- 20 µm of 3C-BP, doped to 2e15 cm⁻³: Quantum ESPRESSO (PBE) breakdown voltage 489 V, peak field at breakdown 0.614 MV/cm, field at which electrons ionise 10⁴ times per cm 0.762 MV/cm
- GaAlPSe (R-3m): optB86b-vdW volume 22.8 Å³ per atom
- BCl3 molecule at 150 °C: B3LYP-D3(BJ) saddle energies with OrbMol vibrations in transition-state theory and a hole-coating simulation log10 of the exposure that coats the hole, in Pa·s 1.44, log10 of the slower surface's coated share -3.80
- cubic GaN doped with magnesium to a concentration of 10^18.5 cm⁻³ and annealed at 800 °C after growth at 1000 °C, anion share 0.8 and a hydrogen pressure of 10^−1 bar: VASP (PBEsol with hybrid band edges) (remark: hydrogen from H2 or its compound with the anion, whichever gives it the lower chemical potential) acceptor level 0.127 eV
- La2YGaO6 (Cmc21): r2SCAN meta-GGA volume 14.9 Å³ per atom
- Li3Bi5I12 (R3): r2SCAN meta-GGA volume 42.0 Å³ per atom
- KLiAu2O4 (Pmmm), (100) surface: HSE06, with the vacuum from r²SCAN+rVV10 ionisation energy by HSE06 4.69 eV, electron affinity by HSE06 at the most stable face 1.72 eV
- LaNi2P2 (I4/mmm), (001) surface, treated as non-magnetic: DFT (PBE) surface energy 1.13 J/m²
- alpha-dysprosium(III) sulfide, (301) surface: r2SCAN meta-GGA surface energy 0.79 J/m²
- RbAu4Sn5 (I-4), (130) surface: r2SCAN meta-GGA surface energy 0.42 J/m²
- YCuSe2 (P3m1), interstitial H: the study of a defect (r²SCAN, against HSE06's band edges) defect's formation energy in mid-gap, under the growth that favours it 1.80 eV, formation energy of interstitial H⁺ at the valence-band top, from H2 gas 1.11 eV
- CaLuPd2 (P4/mmm), interstitial H: r2SCAN meta-GGA binding energy of one added H atom 0.53 eV, volume that one added H atom takes up 2.3 Å³, change of the cell's net moment with one H atom added 0.00 μB
- zinc oxide (ZnO) (P4/nmm), (001) surface: band alignment in G0W0 (on r²SCAN's bands) ionisation energy by G0W0 7.49 eV, electron affinity by G0W0 at the most stable face 4.98 eV [measured: ZnO (P63mc): ionisation energy = 7.3 eV (n-type, photoelectric emission), electron affinity = 4.3 eV (n-type)]
- CaYCuBr6 (C2): r2SCAN meta-GGA electronic permittivity by r2SCAN 3.44
- Gd2Ni2Pb (Cmmm): r2SCAN meta-GGA volume 21.2 Å³ per atom
- lithium hexafluorotitanate (Li2TiF6) (P-31m): DD-r²SCANH theoretical band gap 9.91 eV
- BP, doped with 10^20.35 cm⁻³ Be, grown at 1100 °C with anion share 0.5 and 10^−1 bar of hydrogen, annealed at 700 °C: VASP (PBEsol with hybrid band edges) (remark: in holes, at the solubility limit) log10 of the doping limit per cm³ 18.64
- B2 PtAl (Pm-3m): DFT (PBE) density 12.49 g/cm³, energy above competing phases 115 meV/atom, cohesive energy 5.41 eV/atom, states at Fermi level 0.33 per eV per atom [measured: PtAl (P213): density = 12.8 g/cm³ (X-ray)]
- TeSeI2 (R3m): optB86b-vdW energy of formation -0.01 eV per atom
- Cs2Pb2S3 (I213): r2SCAN meta-GGA theoretical band gap 1.74 eV
- YAgSi (P-62m): r2SCAN meta-GGA volume 20.0 Å³ per atom
- CsSb4O6Cl (P6/mmm), (0001) surface: r²SCAN+rVV10 ionization potential 6.21 eV
- VBO4 (I-4): r²SCAN+rVV10 net moment 0.00 μB per atom
- cadmium pyrovanadate (Cd2V2O7) (Fd-3m): r²SCAN+rVV10 density 6.01 g/cm³, energy above competing phases 81 meV/atom, cohesive energy 5.07 eV/atom